Simulation summary

r2SCAN run on Rb4HCl2Br (P2/m) finished: E_form = -1.7 eV per atom
vdW-DF-cx run on Al3 Fe3 Pt1 Ru2 Ti3 (#44) (remark: doubtful: it includes the strain energy of another functional's geometry) finished: E_form = -0.7 eV per atom
rSCAN run on CsLiHgTe2 (I-4m2) finished: E_form = -0.9 eV per atom
HSE06 run on tantalum tungsten molybdenum nitride TaW2MoN4 (#25) (remark: doubtful: it includes the strain energy of another functional's geometry) finished: E_form = -0.4 eV per atom
PBEsol run on Pd-Mg-In compound Pd3MgIn2 (#164) finished: E_form = -0.6 eV per atom
r2SCAN+D3(BJ) run on InGaSTe (P-3m1) finished: E_form = -0.5 eV per atom
HSE06 run on Au1 Cu1 La2 Sn2 Zn4 (#38) finished: E_form = -0.5 eV per atom
HSE06 run on CaMg2AsSb (P3m1) (remark: doubtful: it includes the strain energy of another functional's geometry) finished: E_form = -0.9 eV per atom
PBEsol run on In7As2Sb5 (R3m) finished: E_form = -0.1 eV per atom
HSE06 run on cesium potassium silver oxide CsK2AgO2 (#139) finished: E_form = -0.9 eV per atom
PET-MAD-S 1.6 (machine-learned potential) run on Ba-Ag-Zn-Al compound BaAgZnAl2 (#44) finished: E_form = -0.2 eV per atom
PBEsol run on InAlBP3 (Cm) finished: E_form = -0.2 eV per atom
BEEF-vdW run on aluminum gallium telluride AlGaTe3 (#36) finished: E_form = -0.3 eV per atom
r2SCAN run on magnesium beryllium zinc sulfide MgBeZn2S4 (#160) finished: E_form = -1.2 eV per atom
r2SCAN run on LuHfZr2N (P4/mmm) finished: E_form = -0.7 eV per atom
PBEsol run on Li2BeSnTe4 (I-4) finished: E_form = -0.5 eV per atom
PBEsol run on Mo-Cu-Rh compound Mo2CuRh (#25) finished: E_form = 0.0 eV per atom
PBEsol run on Nb-W-Ni-Al compound NbW3Ni2Al6 (#160) finished: E_form = -0.3 eV per atom
r2SCAN+rVV10 run on nickel indium antimonide Ni4InSb (#12) finished: E_form = 0.0 eV per atom
r2SCAN+D3(BJ) run on Ga5P2As3 (Imm2) (remark: doubtful: it includes the strain energy of another functional's geometry) finished: E_form = -0.5 eV per atom
RPA@r2SCAN run on KTlS2 (P-6m2) finished: E_form = -0.8 eV per atom
r2SCAN run on Cd1 Ge1 Na2 Se2 Te2 (#5) finished: E_form = -0.7 eV per atom
PBEsol run on Hg1 Se1 Te2 Zn2 (#44) finished: E_form = -0.4 eV per atom
r2SCAN run on Zr-Cr-Ni-Ir compound Zr6Cr3NiIr2 (#65) finished: E_form = -0.3 eV per atom
r2SCAN run on Ti-W compound TiW2 (#164) finished: E_form = -0.1 eV per atom
WC run on scandium gallium silicide Sc4Ga3Si5 (#8) (remark: doubtful: it includes the strain energy of another functional's geometry) finished: E_form = -0.5 eV per atom
r2SCAN run on Nb-Mn-Mg compound NbMn4Mg (#216) finished: E_form = 0.1 eV per atom
PET-MAD-S 1.6 (machine-learned potential) run on niobium tungsten vanadium silicide NbWV2Si4 (#25) (remark: doubtful: it relaxed to a cell whose proportions differ from the given one's by over 8%) finished: E_form = -0.2 eV per atom
r2SCAN run on WRuNi2 (I4/mmm) finished: E_form = 0.0 eV per atom
r2SCAN run on ZrV2S3Se3 (P3m1) (remark: doubtful: it includes the strain energy of another functional's geometry) finished: E_form = -1.1 eV per atom
HSE06 run on hafnium aluminum carbide HfAlC2 (#123) (remark: doubtful: it includes the strain energy of another functional's geometry) finished: E_form = -0.1 eV per atom
r2SCAN+SOC run on magnesium cadmium telluride MgCdTe2 (#31) finished: E_form = -0.8 eV per atom